DFT results

Task: estimate the r2SCAN result for AlGaSnTa₅ [Fmmm].
Answer: reflectance (450 nm) 50 %, reflectance (550 nm) 51 %, reflectance (633 nm) 52 % and reflectance (650 nm) 52 %

Task: estimate the r2SCAN result for Au₃Ge₄SnSr₂ [P-4m2].
Answer: reflectance (450 nm) 49 %, reflectance (550 nm) 56 %, reflectance (633 nm) 54 % and reflectance (650 nm) 54 %

Q: What does r2SCAN give for CaRh2In2 [P4/mbm]?
A: The reflectance (450 nm) is 42 %, the reflectance (550 nm) is 45 %, the reflectance (633 nm) is 51 % and the reflectance (650 nm) is 52 %.

Task: estimate the r2SCAN result for Ag₄Pt [R-3m].
Answer: reflectance (450 nm) 58 %, reflectance (550 nm) 68 %, reflectance (633 nm) 79 % and reflectance (650 nm) 80 %